DFT (r2SCAN) gives Cu2SnSiF12 (P-1, no. 2) an energy of formation of -2.6 eV per atom. DFT (PBEsol) predicts that Y4SiPTe2 (Imma, no. 74) has a density of states within about 0.4 eV of the Fermi level of 0.268 states/eV per atom, a shear modulus (Hill average) of 45.62 GPa, a Young's modulus (Hill average) of 113.4 GPa, a Poisson's ratio (Hill average) of 0.242, a longitudinal speed of sound in a polycrystal of 4.978 km/s and a transverse speed of sound in a polycrystal of 2.903 km/s. DFT (PBEsol) predicts that Cs2SnBrI3 (I4mm, no. 107) has a volume of 50 Å³ per atom. PBEsol+D3(BJ) gives Al4P3Bi (I-42m) a volume of 22 Å³ per atom. hybrid DFT (HSE06) predicts that YLuAl2O6 (P4/mmm, no. 123) has a density of 6.981 g/cm³, a mean distance to the nearest neighbour of 1.984 Å, a lattice constant a of 5.183 Å, a lattice constant c of 3.664 Å and a mean distance from the Y site to its 12 nearest neighbours of 2.594 Å. DFT (r2SCAN) predicts that La4AlSiNO8 (P2_1/c, no. 14) has an energy of formation of -3.4 eV per atom. r²SCANh gives CdHg4SeTe4 (Imm2, no. 44) (remark: doubtful: the k-mesh, or the interpolation on it, may be too coarse) a calculated band gap of 0.2 eV. DFT (PBEsol) gives Ga3As2Sb (Immm) a density of states within about 0.2 eV of the Fermi level of 0.489 states/eV per atom. optB86b-vdW gives Al2Te2S3 (C2/m) (remark: doubtful) a hole mass (harmonic mean over directions) of 0.217 m_e. HSEsol predicts that MnCrB8 (P2/m) has a calculated band gap of 0.0 eV. DFT (PBEsol) predicts that SrY2F8 (P4/mmm, no. 123) (remark: without LO-TO splitting) has a top optical phonon of 463 cm⁻¹. EV93 predicts that MgBe4SSe4 (R3m, no. 160) (under biaxial strain of +2% in the (10-10) plane) has a mean electron mass of 0.44 electron masses. hybrid DFT (HSE06) predicts that Sn4Se3SC4N4F4 (Pm, no. 6) (under biaxial strain of -1.5% in the (001) plane) has a calculated band gap of 3.3 eV. hybrid DFT (HSE06) gives GdCoGe3 (I4mm, no. 107) a volume of 17 Å³ per atom. DFT (r2SCAN) gives Ba2IrPtIn4 (Amm2, no. 38) (-1% [010] uniaxial strain) a volume of 27 Å³ per atom. EAM (force field) gives Co4PtNi4 (I4/mmm, no. 139) (remark: without LO-TO splitting) a top optical phonon of 282 cm⁻¹.